DFT results

crystal & symmetry & system & method & remark & surface energy [J/m²] \\
\hline
Mg3YCu3 & P63/m & (0001) surface, 10.9 Å film & LDA & doubtful: it includes the strain energy of another functional's geometry & 1.34 \\
YMnFeSi$_{2}$ & I$\bar{4}$m2 & (100) face, 5.8 Å film & mBEEF & doubtful: it includes the strain energy of another functional's geometry & 1.97 \\
SrAu$_{2}$SnS$_{4}$ & I222 & (100) face, 9.7 Å film & PBEsol & - & 0.55 \\
ordered Cd$_{0.2}$Hg$_{0.8}$Se$_{0.4}$Te$_{0.6}$ & R3m & (11$\bar{2}$0) face, 4.5 Å film & MACE-MPA-0 (machine-learned potential) & - & 0.08 \\
CaMgSb$_{2}$ & Pmmn & (100) face, 4.4 Å film & r²SCAN+D3(BJ) & doubtful: it includes the strain energy of another functional's geometry & 0.63 \\
Ta$_{3}$MoSi$_{2}$ & Fmm2 & (110) face, 4.3 Å film & LDA & doubtful: it includes the strain energy of another functional's geometry & 2.65 \\
ordered K$_{0.5}$Na$_{0.5}$CdSb & P$\bar{3}$m1 & (11$\bar{2}$0) face, 9.6 Å film & PBEsol & - & 0.33 \\
BaTiS$_{4}$ & C2/c & (001) face, 13.9 Å film & PBEsol & - & 0.32 \\
SSeTeZn$_{3}$(100) surface & #44 & film thickness 4.0 Å & PET-OMAD-S (machine-learned potential) & - & 0.31 \\
PtPd3 & I4/mmm & (100) surface, 3.9 Å film & mBEEF & doubtful: it includes the strain energy of another functional's geometry & 1.57 \\
AgInBi & Immm & (001) face, 11.7 Å film & PET-OMAD-S (machine-learned potential) & - & 0.73 \\
WRh$_{4}$Pt$_{4}$ & I4/mmm & (001) face, 7.8 Å film & MACE-MPA-0 (machine-learned potential) & - & 2.33 \\